Simulation summary

Compound, Symmetry, System, Theory, Local magnetic moment on W [μ_B]
Ru, P6_3/mmc, "tungsten impurity atom on the (0001) facet, unreconstructed, with the B step (close-packed, with a triangular microfacet), on the vicinal (01-19) surface with terraces 10.5 Å wide on average, between A and B steps in turn, one W per 8.1 Å of step, with W in place of a step-edge Ru atom", RPBE on rescaled PBEsol geometries, 0.0